Within HSE, pyrochlore Bi2Sn2O7 (space group Fd-3m) (+1% uniaxial strain along [110]) is found to have an onset of strong absorption (10 per μm) of 4.701 eV, a reflectance at 589 nm of 15.36 %, a refractive index at 589 nm of 2.289, an extinction coefficient at 589 nm of 0.000, a refractive index at 193 nm of 2.724 and an extinction coefficient at 193 nm of 1.439. Within r²SCAN, Cd2ZnS2Te (space group P3m1) (+0.75% uniaxial strain along [1-100]) is found to have a mean transverse strain of -0.246 %. orthorhombic V$_{6}$Cr$_{2}$Mo$_{3}$In (space group Immm, #71) (at 9 GPa) was studied in r²SCAN, where its longest distance from Mo to its first shell of neighbours equals 3.017 Å and its change in volume equals -3.845 %. Within r²SCAN, Ag9Cu (space group P4/m) is found to have a lattice constant a of 6.438 Å, a lattice constant c of 4.042 Å, a density of 10.25 g/cm³ and a mean distance to the nearest neighbour of 2.833 Å.